r2SCAN, without spin-orbit coupling, over all directions predicts that Ruddlesden–Popper Sr4Ti3O10 has an electron effective mass m* of 0.68 m₀. r2SCAN, without spin-orbit coupling, over all directions gives AgInSiS4 (space group I-4) an electron effective mass m* of 0.30 m₀. HSE06 with spin-orbit coupling where it matters, over all directions gives Cd2Sb2O7 (space group Fd-3m, no. 227) an electron effective mass m* of 0.25 m₀. HSE06 with spin-orbit coupling where it matters, over all directions gives BeGeN2 (space group Pmc21) an electron effective mass m* of 0.31 m₀. r2SCAN+rVV10 predicts that NaGaTe2 (space group I4/mcm, no. 140) has an electron effective mass m* of 0.23 m₀. HSE06 with spin-orbit coupling where it matters, over all directions gives Mg3HgO4 (space group Pmn21, no. 31) an electron effective mass m* of 0.35 m₀. r2SCAN+rVV10 gives Ho4O4S3 (space group Amm2, no. 38) an electron effective mass m* of 0.38 m₀. r2SCAN, over all directions gives Bi2In4S9 (space group P21/m) an electron effective mass m* of 0.46 m₀. r2SCAN+rVV10, without spin-orbit coupling, over all directions gives K2TeS3 (space group P-3) an electron effective mass m* of 2.56 m₀. HSE06 with spin-orbit coupling where it matters, over all directions gives Y3InO6 (space group R-3, no. 148) an electron effective mass m* of 0.47 m₀. r2SCAN+rVV10 gives NaScHfO4 (space group Pmc21, no. 26) an electron effective mass m* of 1.48 m₀. r2SCAN+rVV10, without spin-orbit coupling, over all directions gives Zn3TeS2 (space group Cc, no. 9) an electron effective mass m* of 0.17 m₀.